Simulation summary

We ran transition-state theory with Eckart tunneling on PW6B95-D3(BJ)//ωB97X-D3(BJ) on the homogeneous gas reaction in which PtF6 and Ga(CH3)3 swap ligands to yield Pt(CH3)F5 and Ga(CH3)2F (remark: not checked against measurements; in ωB97M-V at 300 °C it's limited by collisions, so only an upper bound; a far lower saddle may exist; overstated, as the saddle lies below the reactants; strong spin-orbit coupling is left out) and found that its log₁₀ of the second-order rate constant (cm³ molecule⁻¹ s⁻¹) in the infinite-pressure limit at 100 °C is -9.6, its log₁₀ of the second-order rate constant (cm³ molecule⁻¹ s⁻¹) in the infinite-pressure limit at 200 °C is -9.6, its log₁₀ of the second-order rate constant (cm³ molecule⁻¹ s⁻¹) in the infinite-pressure limit at 300 °C is -9.5 and its log₁₀ of the second-order rate constant (cm³ molecule⁻¹ s⁻¹) in the infinite-pressure limit at 400 °C is -9.5.
When a pair made of a substitutional Sb dopant and a substitutional Zn dopant (Sb_Si–Zn_Si) in c-Si (total magnetic moment 1 μB for q = 0 and 0 μB for q = -1) is calculated with HSE06 (remark: such values missed their lab check), the PL FWHM (0 K, electron capture, initial charge 0) is 0.15 eV.